Calculated properties

| compound | symmetry | system | method | remark | d$_{NN}$(K–N) at q = +4 [Å] | off-center displacement of K (charge state +4) [Å] | d$_{NN}$(K–N) at q = +3 [Å] | off-center displacement of K (charge state +3) [Å] | d$_{NN}$(K–N) at q = +1 [Å] | off-center displacement of K (charge state +1) [Å] |
|---|---|---|---|---|---|---|---|---|---|---|
| YAl$_{3}$N$_{4}$ (yttrium aluminum nitride) | Cm, no. 8 | K incorporated on the Y sublattice, ordered phase of the alloy | r²SCAN | this charge state isn't settled | 2.56 | 1.79 | 2.47 | 0.44 | 2.30 | 0.31 |